First-principles data

crystal, case, method, shortest bond from adsorbate O to surface Cu [Å]
H2O on the bare copper (100) surface, "undissociated, 0.99 molecules/nm²", rev-vdW-DF2, 2.23